DFT results

Crystal	Space group	System	Functional	Remark	Result
CuSrP	P6_3/mmc, #194	neutral phosphorus-site vacancy, 24-atom simulation cell	PBE	-	density of states N(E) averaged over approximately EF ± 0.4 eV 0.250 states/eV per atom
AlFe3	Fm-3m, #225	molybdenum on the iron site (next to 8 Fe), 1 of 24 replaced	PBE	doubtful	density of states N(E) averaged over approximately EF ± 0.4 eV 0.982 states/eV per atom; spin polarization near the Fermi level -26.24 %; net spin magnetic moment per cell 41.41 Bohr magnetons; maximum site-projected spin moment 2.423 Bohr magnetons
C54 TiSi2	Fddd	Mn substituting for Ti, under -3% of biaxial strain in the (010) plane, 1 in 12	r2SCAN	doubtful: the average over energy may be far from the value at the Fermi level itself, and can even change the other way	density of states N(E) averaged over approximately EF ± 0.4 eV 0.319 states/eV per atom
BaCsSb4	Pm, #6	neutral boron in an interstitial position, 36-atom simulation cell	LDA	-	density of states N(E) averaged over approximately EF ± 0.4 eV 0.342 states/eV per atom